| Crystal | Space group | lab value | Functional | B0 [GPa] |
|---|---|---|---|---|
| rhombohedral Al4C3 | R-3m | bulk modulus 233 GPa | SevenNet-0 (machine-learned potential) | 158 |